DFT results

Calculations on interstitial O near the interface of Al2O3 on cation-terminated In0.5Ga0.5As(001) (5.8 Å into the amorphous Al2O3 from interface 1, the upper cation-terminated (001) face of In0.5Ga0.5As against Al2O3, bonded to 2 Al + 1 O at charge 0, bonded to 3 Al at charge -2, Fermi level at the VBM of In0.5Ga0.5As, against O2 molecules) with HSE06 hybrid DFT (remark: one site in one model; includes a wider rearrangement of the stack; not converged with the cell's size; not checked against measurements) yield a formation energy (charge -2) of -0.53 eV.